DFT results

## zinc-blende MgSe (#216), +0.8% isotropic strain within the (001) plane
DD-r2SCANH results
theoretical minimum direct band gap: 4.410 eV
experiment: unstrained MgSe (zinc blende, F-43m): band gap 4.05 eV (300 K)

## CsRb2InBr3Cl (Pm), -0.8% biaxial strain in the (001) plane
DFT (LDA) results
theoretical minimum direct band gap: 3.170 eV

## GaVO4 (Cmcm)
DFT (LDA) results
theoretical minimum direct band gap: 3.148 eV

## monoclinic Fr$_2$Cs$_3$RbH$_6$ (#8)
HISS results
theoretical minimum direct band gap: 3.460 eV

## monoclinic ScAgSe$_2$ (#12)
DFT (r2SCAN) results
theoretical minimum direct band gap: 1.505 eV

## rhombohedral ZnCN$_2$ (#166)
B3LYP results
theoretical minimum direct band gap: 5.157 eV

## H2AlBr5 (P1)
HSE06+D3(BJ) results
theoretical minimum direct band gap: 5.540 eV
arithmetic mean of the Voigt and Reuss shear moduli: 5.07 GPa
Young's modulus (Voigt–Reuss–Hill average): 12.27 GPa
Poisson's ratio from the Hill-averaged bulk and shear moduli: 0.210

## triclinic KB$_3$S$_5$ (#1), uniaxial ε_[010] = +2.4%, ε$_⊥$ = 0
DD-PBE0 results
theoretical minimum direct band gap: 4.489 eV

## RbK2TeF (P4/mmm)
hybrid DFT (HSE06) results
theoretical minimum direct band gap: 3.065 eV

## Hg3SSe2 (Cmc21)
hybrid DFT (HSE06) results
theoretical minimum direct band gap: 0.154 eV

## half-Heusler NbFeBi
hybrid DFT (HSE06) results
theoretical minimum direct band gap: 2.341 eV

## tetragonal Sr$_2$Mn$_2$OSe$_2$F$_2$ (#139)
hybrid DFT (HSE06) results
theoretical minimum direct band gap: 3.174 eV
maximum local spin moment: 4.242 μ_B

## Rb2CdF4 (I4/mmm)
LDA+SOC results
theoretical minimum direct band gap: 4.520 eV

## trigonal LaTiTaO$_6$ (#163), +0.5% isotropic strain within the (0001) plane
hybrid DFT (HSE06) results
theoretical minimum direct band gap: 5.260 eV

## InGa3Al2As6 (Pmm2)
WC results
theoretical minimum direct band gap: 0.472 eV

## rhombohedral InGaS$_2$ (#160)
rev-vdW-DF2 results
theoretical minimum direct band gap: 0.786 eV